DFT results

We ran r2SCAN on a Zn atom (bonded to 5 O; 3.62 Å from the defect) at an O vacancy holding one H (charge -1; as H on metal; the missing O was bonded to 4 Zn; nearest metals Zn at 1.7 Å, Zn at 2.1 Å, Zn at 2.2 Å, Zn at 2.7 Å and Ga at 3.1 Å) in amorphous Ga-Zn-O with Ga:Zn = 1:5 (remark: such values missed their lab check; a learned potential made the glass; it may ionize in a larger cell; metals trap two of the electrons, and in HSE06 such forms are almost never as stable as charge +1; the sign means little, as η is near 1) and found that its QCC C_Q for Zn-67 is 20.9 MHz and its electric field gradient asymmetry parameter is 0.91.
We ran RPBE//rev-vdW-DF2 on the bond-breaking step that turns adsorbed TiH(NH<sub>2</sub>)Cl into adsorbed Ti(NH<sub>2</sub>)Cl plus hydrogen adatom on N/Ti-terminated TiN(100) (remark: this method puts whole depositions too far uphill) and found that its ΔE<sub>r</sub> (each adsorbed species calculated separately) is 0.83 eV.
We ran LC-ωPBE-D3(BJ)/SMD//B3LYP-D4 on the oxidative attack of aqueous HO<sub>2</sub>⁻ on the Si–Ge bond of the SiH(OH)<sub>2</sub>–GeH<sub>3</sub> cluster model of SiGe (explicit solvation by 3 extra waters, 1 molar etchant, oxidation in more than one elementary step) (remark: this method missed its lab check; the change with temperature is unreliable; ωB97M-V's barriers for Ge and SiGe are far above those from measured etch rates) and found that its log10 of the reaction rate per bond in 1/s from the Eyring equation at 80 °C with 1 M etchant is 5.0.
When an O atom (in Cl2MoO; bonded to Mo, and to 2 Co of the surface) of reacted MoOCl4 (split into Cl2MoO (on Co) and 2 × Cl (on Co)) on bare Co(0001) (coverage 1.19 per nm²) is calculated with r²SCAN+rVV10 (remark: other products may be lower), the internuclear distance of the oxygen-molybdenum bond is 1.81 Å, the length of the shortest bond from oxygen to surface cobalt is 2.03 Å, the length of the longest bond from oxygen to surface cobalt is 2.05 Å and the height z (z = 0 at the top heavy atom of the adsorbate-free surface) is 1.7 Å.
We ran r²SCAN+rVV10 on an interstitial atom of Ni sitting inside the free-standing InSe monolayer (remark: such values missed their lab check) and found that its (+/0) thermodynamic transition level above the valence band edge is 0.62 eV, its (+/0) thermodynamic transition level below the conduction band edge is 1.45 eV and its ε(+1/0) − E<sub>vac</sub> is -5.65 eV.
When threefold-coordinated Si atom bonded to two Si and one O, close to the interface of HfO<sub>2</sub>/SiO<sub>2</sub> on Si(001) (0.6 Å into the Si from interface 1, the upper (001) face of Si against SiO2, total charge 0, reaction: Si-H → H in one of that atom's back bonds) is calculated with HISS (remark: one path at one site in one model; the same calculation in HSE06 missed its lab check), the E<sub>a</sub> (forward) is 2.40 eV.
We ran DD-r²SCAN on Sc in an interstitial position (Sc<sub>i</sub>) in elemental silicon (spin-polarized, total moment 2 μB at charge state +1 and 3 μB at charge state 0) (remark: the spin is unsure; such barriers missed their lab check, and real ones can be far lower) and found that its Marcus barrier for electron capture in charge state +1 is 0.22 eV.
We ran ωB97M-V//r²SCAN+rVV10 on AlCl3 on hydroxylated β-Ga2O3(010) (5.8 terminal and 5.8 bridging OH per nm²) (molecular adsorbate, areal density 0.73 nm⁻²) (remark: not checked against measurements; at best metastable, as a reacted form is lower in r2SCAN+rVV10) and found that its ΔE<sub>ads</sub> relative to ½ Al<sub>2</sub>Cl<sub>6</sub>(g) is -1.92 eV.
We ran PBE0-D3(BJ) on the gas-phase reaction SiF3(OiPr) → SiF2(OiPr) + F and found that its Si-F internuclear distance to the outgoing ligand in the undissociated reactant is 1.575 Å, its cumulative Wiberg-Mayer bond order of the leaving ligand to the remaining fragment is 0.68, its relaxed bond stiffness (inverse compliance) of the bond being cleaved is 580 N/m, its atoms-in-molecules (AIM) charge on the leaving ligand in the reactant is -0.85 e and its ΔE<sub>elec</sub> for dissociation into unrelaxed fragments is 668 kJ/mol.
We ran r²SCAN+rVV10//rev-vdW-DF2 on the rearrangement of adsorbed Ta(NH<sub>2</sub>)Cl<sub>4</sub> to adsorbed Ta(HCl)(NH)Cl<sub>3</sub> on the N-terminated (10-11) surface of ε-TaN (remark: this method puts whole depositions too far uphill; a bond is so stretched that an adsorbate may be little more than its pieces) and found that its ΔE<sub>r</sub> (each adsorbed species calculated separately) is 1.40 eV.
When SiMe2(NMe2)2 adsorbed on bare amorphous InGaZnO4 (not dissociated, surface concentration 0.86E14 cm-2) is calculated with RPBE-D3//r²SCAN+rVV10 (remark: not checked against measurements; one small patch, and a learned potential made the glass), the E<sub>ads</sub> (negative for stable adsorption) is -1.83 eV.
When Rb<sub>3</sub>Au<sub>7</sub> in Cmmm (relaxed using the r2SCAN functional, a the shortest axis and b the longest) is calculated with LAK, the G/A (ballistic) across (111) is 0.220 ×10¹⁵ S/m².
We ran r²SCAN+rVV10 on vacancy-compensated Al-doped Pca2₁ ZrO<sub>2</sub>, Al on 18.8% of cation sites and vacancies on 4.69% of O sites (cell and ions relaxed to zero stress, single Zr<sub>26</sub>Al<sub>6</sub>O<sub>61</sub> SQS cell) (remark: not checked against measurements; the polar phase is strongly distorted) and found that its a-axis length is 5.209 Å, its unit-cell dimension along the b axis is 5.010 Å and its unit-cell parameter c is 5.052 Å.
When an O atom (neighbours In at 2.06 Å (which has 5 O), In at 2.13 Å (5 O), In at 2.21 Å (5 O), In at 2.45 Å (5 O); 2.4 Å from the defect) at an O vacancy (charge +2; the missing O was bonded to 2 In and 2 Ga; nearest metals Ga at 2.2 Å, In at 2.3 Å, In at 2.5 Å, Ga at 2.8 Å and Zn at 3.3 Å) in amorphous In-Ga-Zn-O (In:Ga:Zn = 4:1:1) (spectral broadening 1 eV, measured ZnO peak used as the energy calibration standard) is calculated with LAK with a full core hole on r²SCAN geometries (remark: not checked against measurements; a learned potential made the glass; includes a lasting rearrangement of the glass), the σ<sub>peak</sub> (O K-edge absorption, 1st of 4 peaks) is 1.14 Mb, the O K-edge XAS intensity at the top of peak 2 of 4 (as a cross section) is 0.68 Mb, the O K-edge absorption cross section at the 3rd of 4 peaks is 0.44 Mb and the O K-edge absorption cross section at the 4th of 4 peaks is 0.44 Mb.
We ran transition-state theory on r²SCAN+rVV10 on the reaction O-H* + MoCl5 → O-MoCl4* + HCl at a full inhibitor layer of benzotriazole (bound by benzotriazole + OH* → C6H4N3* + H2O; 2.1 per nm²), less one molecule per cell, on amorphous SiO2 with 4.1 OH per nm² (1.45 nm² cell, gas at 10 Pa) (remark: not checked against measurements; one patch of a glass that a learned potential made; the reference layer relaxed to a lower form; the slab has a lower form; with estimated vibrations) and found that its log10 k in s⁻¹ for the product desorption step at 400 °C is 12.8 and its base-10 logarithm of the reactive sticking coefficient, 400 °C is -3.6.
We ran r²SCAN+rVV10 on rescaled rev-vdW-DF2 geometries on out-diffusion of O at the tetragonal WSi<sub>2</sub>(112) surface with Si termination (1.2 at./nm² of O, subsurface-to-surface migration between the most stable sites, starting depth up to 2.15 Å) (remark: not checked against measurements; a host atom moved far off its site) and found that its overall ΔE‡ (no ZPE correction) is 0.02 eV.